{"formula": "uranyl metaborate (UB2O6)", "sg": "C2/c", "case": "at 300 K", "xc": "r2SCAN+rVV10", "median relaxation time of heat-carrying phonons along the highest-κ direction [ps]": 1.6}
{"formula": "Cu3Mo2O9", "sg": "P-1", "case": "at 300 K", "xc": "r2SCAN", "median heat-carrier lifetime in the least thermally conductive direction [ps]": 2.5}